Simulation summary

When Sc6Fe2Bi (Immm) is calculated with r²SCAN + SOC, the magnetic anisotropy constant K is 0.025 MJ/m³ and the MCA energy is 0.015 meV per magnetic atom.
When Hf3Fe2Ru (P4/mmm) is calculated with r²SCAN + SOC, the magnetic anisotropy constant K is -1.37 MJ/m³ and the MCA energy is -0.41 meV per magnetic atom.
We ran r²SCAN + SOC on LiGdCr2O8 (I-4m2) and found that its magnetic anisotropy constant K is 0.077 MJ/m³ and its MCA energy is 0.075 meV per magnetic atom.
When V2Ni8B (Immm) is calculated with r²SCAN + SOC, the magnetic anisotropy constant K is 0.0074 MJ/m³ and the MCA energy is 0.0027 meV per magnetic atom.
We ran r²SCAN + SOC on ZrVPd6 (P4/mmm) and found that its magnetic anisotropy constant K is 0.0070 MJ/m³ and its MCA energy is 0.0054 meV per magnetic atom.
We ran r²SCAN + SOC on LuFe6Sn6 (P6/mmm) and found that its magnetic anisotropy constant K is -1.56 MJ/m³ and its MCA energy is -0.37 meV per magnetic atom.
When Fe2NiIr (I4/mmm) is calculated with r²SCAN + SOC, the magnetic anisotropy constant K is -1.05 MJ/m³ and the MCA energy is -0.16 meV per magnetic atom.
We ran r²SCAN + SOC on MnCoRhZn (F-43m) and found that its magnetic anisotropy constant K is 1.22 MJ/m³ and its MCA energy is 0.20 meV per magnetic atom.
We ran r²SCAN + SOC on V7Co (I4/mmm) and found that its magnetic anisotropy constant K is -0.0034 MJ/m³ and its MCA energy is -0.0021 meV per magnetic atom.
When Hf4MnRu3 (Pmmm) is calculated with r²SCAN + SOC, the magnetic anisotropy constant K is 0.0062 MJ/m³ and the MCA energy is 0.0051 meV per magnetic atom.
We ran r²SCAN + SOC on Mg2MnPd5 (Pbam) and found that its magnetic anisotropy constant K is 0.036 MJ/m³ and its MCA energy is 0.027 meV per magnetic atom.
We ran r²SCAN + SOC on NiPt6Cu5 (P2/m) and found that its magnetic anisotropy constant K is 1.46 MJ/m³ and its MCA energy is 1.5 meV per magnetic atom.
We ran r²SCAN + SOC on VCr3Ir12 (P4/mmm) and found that its magnetic anisotropy constant K is 0.44 MJ/m³, its MCA energy is 0.20 meV per magnetic atom, its μ₀H_K is 4.8 T and its κ (magnetic hardness) is 3.22.
When Fe4CoGe2 (R-3m) is calculated with r²SCAN + SOC, the magnetic anisotropy constant K is -0.18 MJ/m³ and the MCA energy is -0.019 meV per magnetic atom.
We ran r²SCAN + SOC on FeGa (R-3m) and found that its magnetic anisotropy constant K is 0.12 MJ/m³, its MCA energy is 0.020 meV per magnetic atom, its μ₀H_K is 0.28 T, its κ (magnetic hardness) is 0.37 and its theoretical (BH)_max is 171 kJ/m³.
When ScFe6Ga6 (Immm) is calculated with r²SCAN + SOC, the magnetic anisotropy constant K is 0.15 MJ/m³, the MCA energy is 0.028 meV per magnetic atom, the μ₀H_K is 0.45 T, the κ (magnetic hardness) is 0.52 and the theoretical (BH)_max is 139 kJ/m³.